Simulation summary

r²SCAN gives an In atom (bonded to 5 O; 3.58 Å from the defect) at an O vacancy holding two H (charge +2; as one H on metal and a hydroxyl; the missing O was bonded to 4 In; nearest metals In at 2.1 Å, In at 2.2 Å, In at 2.5 Å, In at 2.6 Å and Ga at 3.6 Å) in a-InGaO (In:Ga = 2:1) (remark: such values missed their lab check, which had only other elements; a learned potential made the glass) a ¹¹⁵In quadrupolar coupling constant C_Q of 183 MHz and a quadrupole asymmetry parameter η of 0.78.
DD-RSH-CAM predicts that Au on Al's site in Al4Sb3As (space group P-43m) (an ordered alloy) has a highest stable defect charge state of 0.00 e and a lower limit of the stable charge states of -2 e.
optB88-vdW//rev-vdW-DF2 predicts that SiH₂Cl₂(ads) → SiHCl₂(ads) + H(ads) on Si-terminated IrSi(011), axes b < a < c, at an Ir precoverage of 19.1 nm⁻² (surface cell area 1.57 nm²) (remark: the same calculation in rev-vdW-DF2 missed its lab check on clean surfaces' barriers; an adsorbed state may be short-lived; the saddle is mainly another motion than the bond's breaking) has a reverse activation barrier from the separately adsorbed products of 2.10 eV.
B2GP-PLYP-D3(BJ)//ωB97X-D3(BJ) predicts that gaseous Pt(NH2)(acac) (name: (acetylacetonato)(amido)platinum) (remark: not checked against measurements) has an adiabatic ionization potential of 7.61 eV, a VEA of 0.35 eV, an EA_ad of 1.01 eV and a vertical detachment energy (VDE) of the anion of 2.08 eV.
ωB97M-V/C-PCM//B3LYP-D4 predicts that the Si–N scission of a water-solvated silicon nitride cluster (Si(NH₂)(OH)₂-N(SiH₃)₂) by H₃PO₄ in combination with the H₃O⁺ cation (3 extra explicit H2O, [preassociated etchant] = 1 M, associative mechanism) (remark: this method missed its lab check) has a G_rel of the product complex (25 °C, reference: infinitely separated reactants) of -26.0 kJ mol⁻¹.
rev-vdW-DF2 gives an ordered monolayer of the phosphonic acid C12H27O3P (R-PO(OH)2 → RPO3* + H2, R = dodecyl) on clean (110) facet of NiAl (remark: this kind of calculation missed its lab check; at one density or more, the molecules pull a cation off the surface, and may etch it) a surface coverage giving the lowest energy per molecule, out of 3.46 and 4.33 of 3.46 molecules/nm².
LAK on r²SCAN geometries predicts that an O atom (bonded to 3 In; to 4 In without the defect; 1.62 Å from the defect) at interstitial H (charge +1; as a hydroxyl; nearest metals Zn at 2.4 Å, In at 2.6 Å, In at 2.7 Å, In at 2.8 Å and Zn at 2.8 Å) in a-InZnO (In:Zn = 5:1) (remark: such values missed their lab check; a learned potential made the glass) has an electric quadrupole coupling constant C_Q of the O-17 nucleus of 3.64 MHz.
r²SCAN ΔSCF on r²SCAN+rVV10 geometries gives a surface Rh atom (bonded to 9 Rh, and to Mo of the adsorbate; level with the adsorbate-free surface's top heavy atom) beside intact adsorbed MoOCl4 on clean Rh(111) (θ = 1.01 nm⁻²) (remark: its lab check passed, but had no case like this; at best metastable, as a reacted form is lower) a Rh 3d5/2 binding energy (referenced to the Fermi level, calibrated to one measured line) of 306.55 eV, a XPS chemical shift of Rh 3d5/2 from the substrate component of -0.67 eV, an initial-state Rh 3d5/2 chemical shift referenced to the substrate signal of -0.87 eV and a Rh 3d5/2 core-level shift from the substrate line (final-state part only) of 0.20 eV.